Computed values

Compound; Space group; Functional; Calculated band gap [eV]
MgAuCl3; R-3; HSE06; 3.74